Calculations on Mg3Fe2H14 in P-4 (no spin) with r²SCAN yield a density of 2.30 g/cm3 and an E_coh per atom of 2.61 eV per atom. With r2SCAN+rVV10, we obtain for SnCs2I6 in Fm-3m, no. 225 a density of 4.86 g/cm3, an energy above the convex hull of competing phases of -34 meV/atom and an E_coh per atom of 2.61 eV per atom. With r2SCAN+U, we obtain for RhNiF6 in R-3, no. 148 a density of 4.81 g/cm3 and an energy above the convex hull of competing phases of -42 meV/atom. With r²SCAN, we obtain for MnLi2O3 in Immm, no. 71 a density of 4.06 g/cm3, an energy above the convex hull of competing phases of 66 meV/atom and an E_coh per atom of 4.67 eV per atom. In experiments on MnLi2O3 (monoclinic, C2/m), the density is 3.9 g/cm³.